Simulation summary

crystal	case	method	remark	result
unmodified GaN (10-10) surface	ordered monolayer of the thiol C2H6S (R-SH → RS* + H*, R = ethyl, H* on a surface anion)	BEEF-vdW on rev-vdW-DF2 geometries	this kind of calculation missed its lab check	packing density with the lowest energy per molecule among 2.43, 3.04 and 4.06 3.04 molecules/nm²
bare (111)-oriented iridium surface	ordered monolayer of the alcohol C10H5F17O (R-OH → RO* + ½ H2, R = 1H,1H,2H,2H-perfluorodecyl)	rev-vdW-DF2	this kind of calculation missed its lab check	packing density with the lowest energy per molecule among 2.24, 2.62 and 3.14 3.14 molecules/nm²